{"formula": "ordered CdSe0.5S0.5", "sg": "P-4m2", "xc": "r²SCAN", "bulk modulus B_0 [GPa]": 56}
{"formula": "Mn2Co4InSn", "sg": "R-3m", "case": "(01-18) surface", "xc": "r²SCAN", "surface energy [J/m2]": 1.7}
{"formula": "211 MAX phase Zr2AlC", "xc": "r²SCAN", "ΔH_f [eV per atom]": -0.7}
{"formula": "NaIn5Te8", "sg": "I-4m2", "case": "temperature: 300", "xc": "Boltzmann equation in PET-MAD, on a structure that the potential relaxed and DFT didn't", "coherence fraction κ_C/κ_L at 300 K (MLIP, BTE) [%]": 8.40, "Γ_4ph/Γ_total of heat-carrying modes (300 K, BTE, ML potential) [%]": 21.3, "cutoff MFP giving half of the total lattice thermal conductivity at 300 K by the BTE with a machine-learned force field [nm]": 11.6, "aa component of the lattice thermal conductivity tensor at 300 K (phonon Boltzmann equation, ML interatomic potential) [W/mK]": 0.95, "bb component of the lattice thermal conductivity tensor at 300 K (BTE with MLIP force constants) [W/mK]": 0.95, "c-axis phonon thermal conductivity κ_ph at T = 300 K (Boltzmann transport equation, MLFF) [W/mK]": 0.60}
{"formula": "Dy6H8S5", "sg": "R-3m", "xc": "r2SCAN+rVV10", "bulk modulus B_0 [GPa]": 101}
{"formula": "C14 Ta2Ni3Si", "xc": "r²SCAN", "largest local moment [Bohr magnetons]": 0.57, "saturation magnetization [T]": 0.44, "magnitude of the spin polarisation of the Fermi-level density of states [%]": 5, "lowest energy among non-FM spin configurations, referenced to FM [meV per magnetic atom]": 17}
{"formula": "Ba3Gd2W2O12", "sg": "Pn-3m", "xc": "HSE", "remark": "the magnetic order is undecided", "net spin moment [μB per atom]": 0.7}
{"formula": "Y4Ta20Bi4Sb7O4", "sg": "P2/m", "xc": "r2SCAN+rVV10", "crystal density [g/cm^3]": 12.53, "E_coh [eV per atom]": 6.56, "electronic density of states at the Fermi level N(E_F) [per eV per atom]": 0.391}
{"formula": "TaNb2B2", "sg": "P4/mbm", "xc": "r²SCAN", "transport spin polarization (negative if minority spins dominate) [%]": 0.00, "lowest Drude plasma frequency in any crystal direction [eV]": 4.12, "highest Drude plasma frequency along any direction [eV]": 5.47, "bulk resistivity times mean free path, ρ_0λ [10⁻¹⁶ Ω m²]": 15.2, "ρ_0λ along the optimal transport axis [10⁻¹⁶ Ω m²]": 11.2, "ρλ figure of merit along the least favorable axis [10⁻¹⁶ Ω m²]": 18.4}
{"formula": "TlBi", "sg": "P-6m2", "xc": "r2SCAN+rVV10", "calculated bandgap [eV]": 0.0}
{"formula": "KAcS2", "sg": "I41/amd", "case": "(100) surface plane", "xc": "r2SCAN+rVV10", "ionization potential [eV]": 4.8}
{"formula": "In3MoF6", "sg": "Fm-3m", "xc": "r2SCAN+U", "net spin moment [μB per atom]": 0.0}